| compound | space group | case | functional | remark | substitution energy [eV] |
|---|---|---|---|---|---|
| ZnIn2SnAs4 | I-42m | Ge substituting for As, 1 in 16 | HSE06 | doubtful: the cell isn't fully relaxed | 1.52 |
| monoclinic Mg7YZn5 | C2 | gallium-on-zinc substitution (Ga_Zn) (12-fold site), 1 in 10 | SOGGA | doubtful | -0.21 |
| monoclinic SrZnC2N4 | P2_1/m | oxygen-on-nitrogen substitution (O_N) (site 2 of 3), 1 in 16 | r²SCAN | - | -0.75 |
| cubic PdAl2 | Fm-3m | zirconium-on-aluminum substitution (Zr_Al), 1 in 16 | SevenNet-0 (machine-learned potential) | - | 0.53 |
| monoclinic Ag2HgSnSSe3 | Cm | indium-on-mercury substitution (In_Hg), 1 in 4 | r²SCAN | - | -0.57 |
| Mn2Ge | P63/mmc | Si substituting for Ge, 1 in 12 | PBEsol | - | -0.67 |
| Ca4Cu | P-1 | Ag substituting for Cu, 1 in 6 | rev-vdW-DF2 | - | -0.35 |
| monoclinic CdZn5Se6 | Cm | tellurium-on-selenium substitution (Te_Se) (site 1 of 6), 1 in 18 | PBEsol | - | 0.55 |
| monoclinic V2CdCl6 | C2/m | niobium-on-vanadium substitution (Nb_V), 1 in 6 | rVV10 | not the ground state; doubtful: the cells may be in different spin or electronic states, so their differences needn't come from the stated change | 0.79 |
| orthorhombic MgInGaO4 | Imma | germanium-on-indium substitution (Ge_In), 1 in 4 | r²SCAN | - | 1.51 |
| LiNbO3-type zinc metastannate | - | sodium-on-tin substitution (Na_Sn), 1 in 8 | r²SCAN | - | 6.29 |
| trigonal ordered GaTe0.625S0.375 | P3m1 | selenium-on-sulfur substitution (Se_S) (site 2 of 3), 1 in 9 | r2SCAN+rVV10 | - | 0.06 |